First-principles data

r²SCAN run on titanium trialuminide (I4/mmm), freestanding nanowire (growth direction [100], diameter 1.02 nm), D0₂₂ structure, 20 atoms per repeat, Al15Ti5, 300 K, current along the wire axis (remark: not checked against measurements; magnetic here, unlike the bulk, perhaps spuriously; functionals differ widely on its moments; a lower magnetic state may have been missed) finished: ballistic-limit conductance (chemical potential shift Δμ = -0.2 eV) = 4.84 G₀, ballistic-limit conductance (chemical potential shift Δμ = -0.1 eV) = 4.06 G₀, ballistic-limit conductance (chemical potential shift Δμ = +0.1 eV) = 2.26 G₀, ballistic-limit conductance (chemical potential shift Δμ = +0.2 eV) = 3.41 G₀